DFT (r2SCAN) run on orthorhombic La2Pr2O4Se3 in Amm2 finished: electron density of states mass = 0.68 m_e, effective density of conduction states at 300 K = 1.4e+19 per cm³, distance to the next conduction band = 1.28 eV, hole mass = 0.54 m_e, hole density of states mass = 2.5 m_e, effective density of valence states at 300 K = 9.9e+19 per cm³
DFT (r2SCAN) run on trigonal CsNaThF6 in P-3 finished: electron density of states mass = 8.6 m_e, effective density of conduction states at 300 K = 6.3e+20 per cm³, distance to the next conduction band = 0.11 eV, hole mass = 21 m_e, hole density of states mass = 26 m_e, effective density of valence states at 300 K = 3.2e+21 per cm³
r2SCAN+U run on tetragonal NaBa2CeF8 in I-4m2 finished: electron density of states mass = 39 m_e, effective density of conduction states at 300 K = 6.1e+21 per cm³, distance to the next conduction band of its spin = 0.00 eV, distance to the conduction bottom of the other spin = 0.81 eV, hole density of states mass = 29 m_e, effective density of valence states at 300 K = 3.9e+21 per cm³
r2SCAN+rVV10 run on RbSrInCl6 in P-31c finished: electron density of states mass = 0.93 m_e, effective density of conduction states at 300 K = 2.3e+19 per cm³, distance to the next conduction band = 0.11 eV, hole mass = 16 m_e, hole density of states mass = 24 m_e, effective density of valence states at 300 K = 2.9e+21 per cm³
r2SCAN+rVV10 run on triclinic C6H5N2Cl in P-1 finished: electron density of states mass = 17 m_e, effective density of conduction states at 300 K = 1.8e+21 per cm³, distance to the next conduction band = 0.00 eV, hole mass = 9.5 m_e, hole density of states mass = 12 m_e, effective density of valence states at 300 K = 9.9e+20 per cm³
r2SCAN+rVV10 run on tetragonal GdPoCl in P4/nmm finished: electron density of states mass = 0.58 m_e, effective density of conduction states at 300 K = 1.1e+19 per cm³, distance to the next conduction band of its spin = 0.29 eV, hole mass = 0.45 m_e, hole density of states mass = 0.93 m_e, effective density of valence states at 300 K = 2.2e+19 per cm³
DFT (r2SCAN) run on orthorhombic KRhGeO4 in Imma finished: electron density of states mass = 3.3 m_e, effective density of conduction states at 300 K = 1.5e+20 per cm³, distance to the next conduction band = 0.46 eV, hole mass = 4.9 m_e, hole density of states mass = 19 m_e, effective density of valence states at 300 K = 2e+21 per cm³
r2SCAN+rVV10 run on monoclinic Cs2LiPaSe4 in P2/m finished: electron density of states mass = 12 m_e, effective density of conduction states at 300 K = 9.9e+20 per cm³, distance to the next conduction band = 0.01 eV, hole mass = 1.4 m_e, hole density of states mass = 2.5 m_e, effective density of valence states at 300 K = 9.8e+19 per cm³